First-principles data

A full inhibitor layer of aniline (bound by aniline → C6H6N* + ½ H2) on pristine Cu(110) (1.08 nm² periodic slab, molecular surface concentration 3.7 nm⁻²) was studied in r2SCAN+rVV10, where its work function Φ equals 3.71 eV. An unsupported (111) film with a thickness of 1.33 nm, made of cubic Ir (Fm-3m, #225) (6 monolayers) was studied in r2SCAN meta-GGA (remark: this method missed its lab check on elements' work functions), where its work function equals 5.53 eV. Within rev-vdW-DF2, an adlayer of HCOO on Mo(110) (1.12 nm² cell) (remark: at best metastable in rev-vdW-DF2; a forced packing, past saturation) is found to have a work function of the adsorbate-covered surface at 12.5 per nm² of 6.24 eV and an average net Bader charge on each adsorbate at 12.5 nm^-2 of -0.72 e. bare Ru(10-10) following oxygen adsorption, 17.4 × 10¹⁴ cm⁻² O added (periodic surface cell, 0.92 nm² in area) was studied in RPBE//r2SCAN+rVV10 (remark: a rebuilt layer, which a real surface needn't reach; r2SCAN+rVV10 missed its lab check on level shifts; r2SCAN+rVV10's magnetism here may be an artefact), where its work function Φ equals 5.71 eV and its Φ(modified) − Φ(unmodified) equals 1.15 eV. Within DFT (PBEsol), a free-standing 0.63 nm diameter [100] nanowire of Pt (Fm-3m) (8 atoms per repeat) (remark: this method missed its lab check on elements' work functions) is found to have a work function of 5.26 eV. bare Al(110) following sulfur adsorption, 6.7 × 10¹⁴ cm⁻² S added (periodic surface cell, 0.90 nm² in area) was studied in RPBE//r2SCAN+rVV10 (remark: a rebuilt layer, which a real surface needn't reach; r2SCAN+rVV10 missed its lab check on level shifts), where its work function Φ equals 4.21 eV and its Φ(modified) − Φ(unmodified) equals 0.18 eV. Within rev-vdW-DF2, an adlayer of atomic H on Si/Ti-terminated C54-TiSi2(131) (axes a < b < c) (1.11 nm² cell) is found to have a work function of the adsorbate-covered surface at 8.1 per nm² of 4.36 eV, an average net Bader charge on each adsorbate at 8.1 nm^-2 of -0.60 e, a work function of the adsorbate-covered surface at 10.9 per nm² of 4.37 eV, an average net Bader charge on each adsorbate at 10.9 nm^-2 of -0.59 e, a work function of the adsorbate-covered surface at 13.6 per nm² of 4.50 eV and an average net Bader charge on each adsorbate at 13.6 nm^-2 of -0.58 e.